Q: What does HSE06 ΔSCF on r²SCAN+rVV10 geometries give for a surface Zn atom (bonded to 5 O; 1.1 Å below the adsorbate-free surface's top heavy atom) beside intact adsorbed N2H4 on hydroxylated wurtzite ZnO(0001), with 5.6 bridging OH per nm² (coverage 0.92 per nm²) (remark: the slab has an unscreened polarization field; the slab's own field lowers the top's lines by roughly 0.2 eV against the substrate's; a bond of the surface opens)?
A: The Zn 2p3/2 binding energy shift relative to the substrate peak is 0.18 eV.